1. Al2Ti (Cmmm): AM05 DOS within ~0.2 eV of E_F 0.430 states/eV per atom
2. AgCu4Ta (F-43m): DFT-PBEsol VRH Poisson's ratio 0.297, aggregate compressional wave velocity V_P 5.114 km/s, transverse sound velocity v_t of the polycrystalline aggregate 2.750 km/s, Debye temperature (elastic) 388.9 K
3. B2NbW (Pmc21): DFT-HSE06 theoretical band-gap energy 0.00 eV
4. Cu4ZrS4 (I-42m), +1.6% biaxial strain in the (110) plane, other dimensions held: DFT-PBEsol theoretical E_g^dir 1.513 eV